First-principles data

r²SCAN+rVV10 predicts that the ligand transfer O* + CF4 → O-CF3* + F*, which hands F to a top Sn atom (originally bonded to 5 O) on bare (110) surface of rutile SnO₂ (lateral cell area of 1.29 nm²) (remark: sensitive to the slab's thickness) has a transition-state Bader charge of the reacting Sn atom of 2.64 e, a transition-state Bader charge of the reacting O atom of -1.21 e, a transition-state Bader charge of the reacting C atom of 2.60 e and a transition-state Bader charge of the reacting F atom of -0.72 e.